{"compound": "tetragonal (P42/nmc) Hf0.5Zr0.5O2 with Lu on 12.5% of the cation sites and compensating vacancies on 3.12% of the O sites", "system": "stress-free, one quasi-random Hf14Zr14Lu4O62 cell", "method": "r2SCAN+rVV10", "remark": "not checked against measurements", "bulk modulus (Voigt–Reuss–Hill average) [GPa]": 206, "Hill average of the shear modulus, μ_H [GPa]": 60}
{"compound": "germanium-doped Hf0.5Zr0.5O2 in the polar Pca2_1 phase, Ge on 9.38% of cation sites", "system": "stress-free, one quasi-random Zr15Hf14Ge3O64 cell", "method": "HSE", "remark": "not checked against measurements; the polar phase is strongly distorted; uncertain, as one strain is very soft", "bulk modulus (Voigt–Reuss–Hill average) [GPa]": 150, "Hill average of the shear modulus, μ_H [GPa]": 67}
{"compound": "polar orthorhombic (Pca21) HfO2 with La on 6.25% of the cation sites, Ce on 3.12% of the cation sites and compensating vacancies on 1.56% of the O sites", "system": "stress-free, one quasi-random Hf29La2CeO63 cell", "method": "r2SCAN+rVV10", "remark": "not checked against measurements", "bulk modulus (Voigt–Reuss–Hill average) [GPa]": 210, "Hill average of the shear modulus, μ_H [GPa]": 104}
{"compound": "polar orthorhombic (Pca21) HfO2 with Lu on 6.25% of the cation sites and compensating vacancies on 1.56% of the O sites", "system": "stress-free, one quasi-random Hf30Lu2O63 cell", "method": "r²SCAN", "remark": "not checked against measurements", "bulk modulus (Voigt–Reuss–Hill average) [GPa]": 216, "Hill average of the shear modulus, μ_H [GPa]": 109}